First-principles data

triclinic ordered CaZr0.25Ti0.75SiO5 (P-1, #2); PBE0; E_f -3.2 eV atom⁻¹
orthorhombic HoCuO3 (Pnma, #62); r²SCAN+U; ρ_calc 7.61 g/cm³; E_hull (compound itself excluded from the hull) 107 meV/atom
tetragonal TlInAl2As4 (I-4, #82); r²SCAN+rVV10; volume 26 A^3/atom
hexagonal Pd3Pb2Sb (P6_3/mmc, #194); GGA-PBEsol; G-modulus 25 GPa; Young's modulus E 69 GPa